Calculated properties

## Ta₂ReAu(001) surface in P4/nmm, no. 129, slab: large
r2SCAN meta-GGA results
adsorption energy of CH3 by r2SCAN: 0.83 eV

## Zn₂₃TiSe₂₄(11-20) surface in P3m1, no. 156
r2SCAN meta-GGA results
adsorption energy of CH3 by r2SCAN: -0.06 eV

## Ni₈Cu₃ZnGa₂Ge₅ in Amm2, no. 38, slab: large
r2SCAN meta-GGA results
remark: +0.08 eV on another face
adsorption energy of CH3 by r2SCAN: 0.75 eV

## Sc₃Zr₂Bi₃(0001) surface in P6₃/mcm, no. 193
r2SCAN meta-GGA results
adsorption energy of CH3 by r2SCAN: -0.27 eV